## the gas-phase reaction Cu(hfac) → Cu + hfac, hfac: hexafluoroacetylacetonato
r²SCAN-D4//PBE0-D3(BJ) results
remark: not checked against measurements
bond strength as the dissociation enthalpy at T = 298 K: 377.0 kJ/mol

## gas-phase reaction TaCl4(dmp) → TaCl4 + dmp, dmp: 3-dimethylaminopropyl
r²SCAN-D4//PBE0-D3(BJ) results
remark: not checked against measurements
bond strength as the dissociation enthalpy at T = 298 K: 283.5 kJ/mol

## the gas-phase reaction TiCl(OMe)3 → TiCl(OMe)2 + OMe
r²SCAN-D4//PBE0-D3(BJ) results
remark: not checked against measurements
bond strength as the dissociation enthalpy at T = 298 K: 395.9 kJ/mol

## the gas-phase reaction InCl2(SMe) → InCl2 + SMe
PBE0-D3(BJ) results
remark: not checked against measurements
bond strength as the dissociation enthalpy at T = 298 K: 263.0 kJ/mol
ΔS of reaction at T = 298 K and p = 1 bar: 159 J/(mol K)

## the gas-phase reaction ZrHCl3 → ZrCl3 + H
ωB97M-V//PBE0-D3(BJ) results
remark: not checked against measurements
bond strength as the dissociation enthalpy at T = 298 K: 288.3 kJ/mol
G(products) − G(reactants) at 298 K and 1 bar: 255 kJ/mol
G(products) − G(reactants) at 500 K and 1 bar: 233 kJ/mol
G(products) − G(reactants) at 700 K and 1 bar: 210 kJ/mol

## the gas-phase reaction SnCl(NH2)3 → Sn(NH2)3 + Cl
ωB97M-V//PBE0-D3(BJ) results
bond strength as the dissociation enthalpy at T = 298 K: 384.8 kJ/mol
G(products) − G(reactants) at 298 K and 1 bar: 346 kJ/mol
G(products) − G(reactants) at 500 K and 1 bar: 319 kJ/mol
G(products) − G(reactants) at 700 K and 1 bar: 291 kJ/mol

## gas-phase reaction CdH2 → CdH + H
CCSD(T)//PBE0-D3(BJ) results
bond strength as the dissociation enthalpy at T = 298 K: 303.3 kJ/mol

## gas-phase reaction WOCl4(OH2) → WOCl4 + H2O
CCSD(T)//PBE0-D3(BJ) results
bond strength as the dissociation enthalpy at T = 298 K: 58.6 kJ/mol